With MACE-MPA-0 (machine-learned potential), we obtain for orthorhombic La1 Sn4 (Cmcm) a bulk modulus K of 51 GPa.

With PBE+D4, we obtain for a sheet of InSe (R3m) (3 layers) an energy of cleavage of 0.3 J/m^2.

With GGA-PBE, we obtain for a neutral Al monovacancy (V<sub>Al</sub>) (site 1 of 3) in rhombohedral Al3 In1 O6 (R3) (vs. pure elements, 40 atoms/cell) a formation enthalpy of 11.3 eV.

Calculations on a neutral Se monovacancy (V<sub>Se</sub>) in trigonal Cd3 Se1 Te2 (P3m1) (vs. pure elements, 24 atoms/cell) with revPBE (remark: doubtful: it includes the strain energy of another functional's geometry) yield a formation enthalpy of 2.3 eV.

Calculations on Ge-site Sb (Sb<sub>Ge</sub>) in tetragonal Ge1 Li2 S4 Sr1 (I-42m) ((001)-oriented, in-plane biaxial strain of +0.8%, 1 of 4 sites doped) with LDA yield a unit-cell parameter a of 6.505 angstrom, a length of lattice vector c of 7.622 angstrom, an average distance from the dopant site to its 4 nearest neighbors of 2.454 angstrom and a change in cell volume per atom of 1.489 %.

With GGA-PBE, we obtain for Si2CGe (P-4m2) (under -1% of biaxial strain in the (001) plane (on the ordered crystal's own axes)) a unit-cell parameter a of 3.416 angstrom and a length of lattice vector c of 5.167 angstrom.

Calculations on hexagonal Bi1 Cl1 Te1 (P6<sub>3</sub>mc) with PBE+D3(BJ) yield a V/N of 32 Å³ per atom.

With GGA-PBEsol, we obtain for tetragonal Co1 Fe3 Mn4 Ti4 V4 (I4mm) a V/N of 12 Å³ per atom.

Calculations on monoclinic Ge1 Si3 Zr2 (C2/m) with GGA-PBE yield a V/N of 17 Å³ per atom.

Calculations on Ta2Nb2MoWP6 (Amm2) with GGA-PBEsol yield a DOS within ~0.4 eV of E<sub>F</sub> of 0.338 states/eV per atom and an alloy formation enthalpy from the Amm2 parent compounds TaNbMoP<sub>3</sub> and TaNbWP<sub>3</sub> of -0.342 meV atom⁻¹.

Calculations on a (110)-oriented tetragonal Ge1 Ni1 Pt1 Si1 surface (P4mm) (slab thickness = 9.4 Å) with MACE-MPA-0 (machine-learned potential) yield a surface formation energy of 0.8 J/m^2.

With LDA, we obtain for monoclinic In3 S1 Se1 Te1 (Cm) a calculated min. direct gap of 0.247 eV.

Calculations on a (0001) surface slab of Pt2 Rh1 (~14 Å thick ({111} of the parent cubic lattice)) with LDA yield an E<sub>vac</sub> − E<sub>F</sub> of 6.0 eV.

With revTPSS, we obtain for orthorhombic Nb1 Si8 Ti2 V1 (Pmm2) (remark: doubtful: it includes the strain energy of another functional's geometry) a ΔH<sub>f</sub> of -0.6 eV/atom.

With GGA-PBEsol, we obtain for a (111) surface slab of Cd1 Zr3 (roughly 8 Å in thickness, outermost Cd sites occupied by Mg) a calculated E<sub>gap</sub> of 0.0 eV.

Calculations on N-site S (S<sub>N</sub>) in trigonal As1 In2 N1 (P3m1) (1 of 9 replaced) with r²SCAN (remark: doubtful: it includes the strain energy of another functional's geometry) yield a substitutional energy of -2.3 eV.

With GGA-PBE, we obtain for a (110)-oriented tetragonal Ni1 Pt1 Si2 surface (P4mm) (slab thickness = 6.9 Å) (remark: doubtful: it includes the strain energy of another functional's geometry) a surface formation energy of 0.8 J/m^2.

With optB86b-vdW, we obtain for W-site vanadium in tetragonal WSi<sub>2</sub> (I4/mmm) (V doping level: 11.1%) a DOS within ~0.4 eV of E<sub>F</sub> of 0.185 states/eV per atom.

With WC, we obtain for monoclinic Nb2 O16 Sb1 Ta1 Y4 (C2) (remark: doubtful: it includes the strain energy of another functional's geometry) a ΔH<sub>f</sub> of -3.1 eV/atom.

With r²SCAN, we obtain for Ge-site P (P<sub>Ge</sub>) (next to 2 Si and 2 Sn) in tetragonal Ge3 Si2 Sn1 (I-4m2) ((001)-oriented, in-plane biaxial strain of +1%, 1 of 15 sites doped) a calculated widest DOS gap near the Fermi level E<sub>F</sub> of 0.352 eV and a calculated energy separation between the highest filled and lowest empty states of 0.000 eV.

With GGA-PBE, we obtain for a (11-20)-oriented hexagonal N2 W1 Zr1 surface (P-6m2) (slab thickness = 3.7 Å) a calculated E<sub>gap</sub> of 0.0 eV.

With GGA-PBEsol, we obtain for the (11-20) surface of MgCdZn2O4 (P3m1) (6.6 Å film) an EA of 4.5 eV.

With GGA-PBE, we obtain for the (100) surface of ZrTiSi2 (Pmn21) (5.6 Å film) a ⟨d<sub>NN</sub>⟩ of 2.505 angstrom, a geometric slab thickness excluding atomic radii of 3.925 angstrom and a minimum nearest-neighbour distance of 2.400 angstrom.

With LDA, we obtain for Pb substituting for Sc in ScIn2AlO6 (R3) (1 in 4) a largest local magnetic moment (spin contribution) of 0.396 Bohr magnetons.